Calculated properties

When VW (space group Cmmm) is calculated with GGA-PBEsol, the bulk modulus K is 259 GPa.
We ran Boltzmann equation in r²SCAN+U on Mn2HfO6 (space group P-31m) (temperature: 300) and found that its average frequency-normalised phonon broadening at 300 K from r2SCAN+U Boltzmann transport calculations is 0.70 % and its proportion of κ_lat due to intermode phonon tunnelling at 300 K (Boltzmann transport, r²SCAN+U) is 1.00 %.
We ran r²SCAN on KSrBiTeO6 (space group P21) and found that its ρ is 6.31 g/cm3, its E_compound − E_competing phases is -18 meV/atom and its atomization energy per atom is 4.25 eV atom⁻¹.
We ran r²SCAN on the (221) surface of Ca5Ga6O14 (space group Cmc21) and found that its γ_surf is 1.2 J/m^2.
When CaY2Te8Se2 (space group P-4m2) is calculated with vdW-DF3-opt2, the volume is 30 Å³/atom.
We ran r²SCAN on Cu2MgZrO4 (space group P2/m) and found that its G is 47 GPa and its E is 126 GPa.
When PtRh3O7 (space group P-1) is calculated with r²SCAN, the bulk modulus K is 224 GPa.
When TiWSi4 (space group P6422) is calculated with r²SCAN, the magnetic moment per atom is 0.0 μ_B/atom.
We ran r²SCAN on Li3Ge (space group P63/mcm) and found that its ΔH_f is -0.2 eV atom⁻¹.
When Pb3CuSbSe5 (space group P3m1) is calculated with HSE, the calculated E_g (direct) is 0.30 eV, the ρ is 7.38 g/cm3 and the E_compound − E_competing phases is 39 meV/atom.
We ran r²SCAN on BeAlSiO3N (space group P21/m) (temperature: 300, grain: 20) and found that its κ_ph ∥ c (300 K, BTE, r2SCAN) is 56.09 W/m·K.
When Be3CoS4 (space group Pmn21) is calculated with r²SCAN, the ΔH_f is -1.0 eV atom⁻¹.